Crystal & Case & Method & Remark & Core-level Hf 4f7/2 binding energy (from the vacuum level of the adsorbate-free surface, calibrated to one measured line) [eV] \\
\hline
clean (001) face of HfO$_{2}$ in the monoclinic phase & surface Hf atom (bonded to 6 O, and to O of the adsorbate; 1.1 Å below the adsorbate-free surface's top heavy atom) beside reacted acetylacetone (enol) (split into C5H7O2 (on Hf) and H (on O)), at a coverage of 0.95/nm² & HSE06 ΔSCF on r2SCAN+rVV10 geometries & its lab check passed, but had no case like this; the surface is metastable, as it has a lower form; its calibration, in a metal, may not carry over; other products may be lower; less sure for a transition metal in a compound & 22.06 \\